Computed values

Bi2OSe2 in Pnma was studied in r2SCAN, where its magnetic moment per atom equals 0.0 Bohr magnetons per atom.

Within r2SCAN, rhombohedral V₂(SO₄)₃ is found to have a magnetic moment per atom of 0.2 Bohr magnetons per atom.

Within r2SCAN+rVV10, Ni₂CoSe₃ (nickel cobalt selenide) in #193 is found to have a magnetic moment per atom of 0.1 Bohr magnetons per atom.

Within r2SCAN, La₂Au₃Zn₃Sb₂ (lanthanum gold zinc antimonide) in #115 is found to have a magnetic moment per atom of 0.0 Bohr magnetons per atom.

Within r2SCAN, KCoO2 in Pna21 is found to have a magnetic moment per atom of 0.0 Bohr magnetons per atom.

Na2SnSiS4 in I-42m was studied in r2SCAN, where its magnetic moment per atom equals 0.0 Bohr magnetons per atom.

Within r2SCAN+U, Li₄Ni₅O₁₀ (lithium nickel oxide) in #12 is found to have a magnetic moment per atom of 0.0 Bohr magnetons per atom.

Within r2SCAN, the Sc-Fe-Ir compound Sc₂FeIr₃ in #194 is found to have a magnetic moment per atom of 0.0 Bohr magnetons per atom.

CsSmCdTe₃ (cesium samarium cadmium telluride) in #63 was studied in r2SCAN (remark: 4f moments left out), where its magnetic moment per atom equals 0.0 Bohr magnetons per atom.

Cs2Hg3Sn2 in P-43m was studied in r2SCAN, where its magnetic moment per atom equals 0.0 Bohr magnetons per atom.

Within r2SCAN, K₃Fe₂S₄ (potassium iron sulfide) in #1 is found to have a magnetic moment per atom of 0.0 Bohr magnetons per atom.

MnGa2O4 in Imma was studied in r2SCAN+U, where its magnetic moment per atom equals 0.0 Bohr magnetons per atom.

Y₄C₃ (yttrium carbide) in #220 was studied in r2SCAN+rVV10, where its magnetic moment per atom equals 0.0 Bohr magnetons per atom.

Within r2SCAN, the Ti-Ni-Be compound TiNiBe in #62 is found to have a magnetic moment per atom of 0.0 Bohr magnetons per atom.

Within r2SCAN, CdGe₂O₅ in #15 is found to have a magnetic moment per atom of 0.0 Bohr magnetons per atom.

Within PBE, PbHf₂O₅ (lead hafnium oxide) in #38 is found to have a magnetic moment per atom of 0.0 Bohr magnetons per atom.

NaNi₂TeO₆ in #146 was studied in r2SCAN+rVV10, where its magnetic moment per atom equals 0.0 Bohr magnetons per atom.

the Mo-Al compound MoAl₉ in #176 was studied in r2SCAN, where its magnetic moment per atom equals 0.0 Bohr magnetons per atom.

RbKMg₂H₆ (rubidium potassium magnesium hydride) in #123 was studied in HSE06, where its magnetic moment per atom equals 0.0 Bohr magnetons per atom.

Within r2SCAN, the K-Na-Bi compound KNa₂Bi in #225 is found to have a magnetic moment per atom of 0.0 Bohr magnetons per atom.

Within PBE, Li₂O (lithium oxide) in #186 is found to have a magnetic moment per atom of 0.0 Bohr magnetons per atom.

Within r2SCAN, BaAlO(BO₃) in #19 is found to have a magnetic moment per atom of 0.0 Bohr magnetons per atom.

Within r2SCAN, Cs₃Bi₂Br₉ (cesium bismuth bromide) in #164 is found to have a magnetic moment per atom of 0.0 Bohr magnetons per atom.

RbFeF3 in C2/m was studied in r2SCAN, where its magnetic moment per atom equals 0.4 Bohr magnetons per atom. When RbFeF3 (phase not stated) is measured, the saturation moment per atom is 0.103 μB (1.46 K, weak spontaneous moment).

Within r2SCAN+rVV10, Rb₂WS₄ (rubidium tungsten sulfide) in #40 is found to have a magnetic moment per atom of 0.0 Bohr magnetons per atom.

IrAlSi (iridium aluminum silicide) in #11 was studied in r2SCAN, where its magnetic moment per atom equals 0.0 Bohr magnetons per atom.

MnPdF₆ (manganese palladium fluoride) in #225 was studied in HSE06, where its magnetic moment per atom equals 0.6 Bohr magnetons per atom.

Within optB86b-vdW, PSI3 in R3m is found to have a magnetic moment per atom of 0.0 Bohr magnetons per atom.

Within r2SCAN+U+rVV10, Ba₂CrWO₆ (barium chromium tungsten oxide) in #139 is found to have a magnetic moment per atom of 0.0 Bohr magnetons per atom.

the Li-Pd compound Li₁₃Pd₃ in #123 was studied in r2SCAN, where its magnetic moment per atom equals 0.0 Bohr magnetons per atom.

Within PBE, rhombohedral perovskite HgTiO₃ in #167 is found to have a magnetic moment per atom of 0.0 Bohr magnetons per atom.

Cs2MgPd3Tl4 in R-3m was studied in r2SCAN, where its magnetic moment per atom equals 0.0 Bohr magnetons per atom.